Computed values

Crystal	Space group	Case	Method	Volume [Å³/atom]
BaMg2Au2	I4/mmm	-	DFT (PBEsol)	24.4
PbCuF4	C2/m	-	SevenNet-0 (machine-learned potential)	16.0
3R-molybdenum diselenide	-	-1% strain applied along the [0001] axis	HSE06+D3	20.0
Ga3Al3P2Sb4	Cm	-	DFT (PBEsol)	25.8